Simulation summary

## P-4m2 AlInAs2(100) [zincblende (110)] on P-4m2 AlInP2(112) [zincblende (110)], fit 4
r2SCAN+rVV10 with HSE06 band edges results
remark: not checked against measurements
barrier height for holes going from AlInAs2 to AlInP2: 0.59 eV
barrier height for electrons going from AlInP2 to AlInAs2: -0.19 eV

## F-43m GaAs(110) on Fd-3m ZnGa2O4(110)
r2SCAN+rVV10 with HSE06 band edges results
barrier height for holes going from GaAs to ZnGa2O4: 3.33 eV
barrier height for electrons going from ZnGa2O4 to GaAs: 0.22 eV

## I-42d CuGaTe2(110) on I-42d CdSnAs2(110)
r2SCAN+rVV10 with HSE06 band edges results
remark: not checked against measurements
barrier height for holes going from CuGaTe2 to CdSnAs2: 0.10 eV
barrier height for electrons going from CdSnAs2 to CuGaTe2: 1.11 eV

## cubic CuI(110) grown on tetragonal AlInAs2(100) [zincblende (110)], coincidence cell 3
DFT-HSE06 results
remark: this method missed its lab check
barrier height for holes going from CuI to AlInAs2: 0.44 eV
barrier height for electrons going from AlInAs2 to CuI: 1.57 eV

## chalcopyrite MgGeP2(110) grown on tetragonal CuGaSe2(110)
r2SCAN+rVV10 results
remark: not checked against measurements
barrier height for holes going from MgGeP2 to CuGaSe2: -0.64 eV
barrier height for electrons going from CuGaSe2 to MgGeP2: 0.47 eV

## cubic Si(111) grown on benitoite-type BaTiSi3O9(0001)
r2SCAN+rVV10 with HSE06 band edges results
barrier height for holes going from Si to BaTiSi3O9: 3.10 eV
barrier height for electrons going from BaTiSi3O9 to Si: -0.85 eV

## cubic spinel ZnAl2S4(110) grown on tetragonal BaTiO3(110)
r2SCAN+rVV10 with HSE06 band edges results
barrier height for holes going from ZnAl2S4 to BaTiO3: 0.72 eV
barrier height for electrons going from BaTiO3 to ZnAl2S4: 0.84 eV

## hexagonal CdSe(10-10) grown on orthorhombic SrV2O6(100)
r2SCAN+rVV10 with HSE06 band edges results
barrier height for holes going from CdSe to SrV2O6: 3.37 eV
barrier height for electrons going from SrV2O6 to CdSe: 0.62 eV

## B3 BeTe(110) grown on tetragonal CuInS2(110), coincidence cell 3
DFT-HSE06 results
remark: this method missed its lab check
barrier height for holes going from BeTe to CuInS2: 0.23 eV
barrier height for electrons going from CuInS2 to BeTe: 1.42 eV

## cubic ScNiSb(110) grown on orthorhombic LaGaO3(001)
r2SCAN+rVV10 with HSE06 band edges results
barrier height for holes going from ScNiSb to LaGaO3: 3.88 eV
barrier height for electrons going from LaGaO3 to ScNiSb: -1.27 eV

## cubic BAs(110) grown on cubic SiC2N4(110)
r2SCAN+rVV10 with HSE06 band edges results
barrier height for holes going from BAs to SiC2N4: 2.15 eV
barrier height for electrons going from SiC2N4 to BAs: -1.66 eV

## NaCl-type KH(100) grown on rhombohedral NaLuS2(10-14)
r2SCAN+rVV10 with HSE06 band edges results
barrier height for holes going from KH to NaLuS2: -1.36 eV
barrier height for electrons going from NaLuS2 to KH: -0.10 eV

## monoclinic Cu2SiS3(010) grown on 1:2 ordered perovskite Ba3MgNb2O9(11-20)
r2SCAN+rVV10 with HSE06 band edges results
barrier height for holes going from Cu2SiS3 to Ba3MgNb2O9: 3.16 eV
barrier height for electrons going from Ba3MgNb2O9 to Cu2SiS3: 1.41 eV

## orthorhombic GeSe(100) grown on hexagonal K3Sb(0001)
r2SCAN+rVV10 with HSE06 band edges results
barrier height for holes going from GeSe to K3Sb: -0.83 eV
barrier height for electrons going from K3Sb to GeSe: -0.37 eV

## monoclinic V2O5(001) grown on hexagonal CdS(10-10)
r2SCAN+rVV10 with HSE06 band edges results
barrier height for holes going from V2O5 to CdS: -2.12 eV
barrier height for electrons going from CdS to V2O5: -1.47 eV

## rhombohedral InSe(0001) grown on cubic SrO(100)
r2SCAN+rVV10 with HSE06 band edges results
barrier height for holes going from InSe to SrO: -0.11 eV
barrier height for electrons going from SrO to InSe: -3.76 eV

## tetragonal GeO2(100) grown on hexagonal PrBr3(11-20)
r2SCAN+rVV10 with HSE06 band edges results
remark: 4f levels left out
barrier height for holes going from GeO2 to PrBr3: -1.82 eV
barrier height for electrons going from PrBr3 to GeO2: -2.38 eV

## P-3m1 SrZn2As2(0001) on Fm-3m GeTe(111)
r2SCAN+rVV10 with HSE06 band edges results
barrier height for holes going from SrZn2As2 to GeTe: -0.18 eV
barrier height for electrons going from GeTe to SrZn2As2: 0.63 eV

## Cmcm InBr(010) on Pnma SrGd2O4(001)
r2SCAN+rVV10 with HSE06 band edges results
remark: 4f levels left out
barrier height for holes going from InBr to SrGd2O4: 2.06 eV
barrier height for electrons going from SrGd2O4 to InBr: -1.72 eV

## orthorhombic Ag2BaSnS4(001) grown on cubic Sc2O3(100)
r2SCAN+rVV10 with HSE06 band edges results
barrier height for holes going from Ag2BaSnS4 to Sc2O3: 2.36 eV
barrier height for electrons going from Sc2O3 to Ag2BaSnS4: -2.00 eV

## C2/c ZnSiO3(110) on I4/mmm Sr2TiO4(110)
r2SCAN+rVV10 with HSE06 band edges results
barrier height for holes going from ZnSiO3 to Sr2TiO4: -0.97 eV
barrier height for electrons going from Sr2TiO4 to ZnSiO3: 1.04 eV

## trigonal PtS2(0001) grown on monoclinic SrBiO3(011)
r2SCAN+rVV10 with HSE06 band edges results
barrier height for holes going from PtS2 to SrBiO3: -0.52 eV
barrier height for electrons going from SrBiO3 to PtS2: -0.41 eV

## cubic AlP(110) grown on monoclinic ScAl3N4(010) [wurtzite (11-20)]
r2SCAN+rVV10 with HSE06 band edges results
barrier height for holes going from AlP to ScAl3N4: 1.51 eV
barrier height for electrons going from ScAl3N4 to AlP: -1.27 eV

## orthorhombic RuAs2(010) grown on hexagonal InN(10-10)
r2SCAN+rVV10 with HSE06 band edges results
barrier height for holes going from RuAs2 to InN: 0.42 eV
barrier height for electrons going from InN to RuAs2: 0.73 eV